{"formula": "half-Heusler MgCuBi", "xc": "r2SCAN meta-GGA", "shear modulus [GPa]": 34, "Young's modulus [GPa]": 88}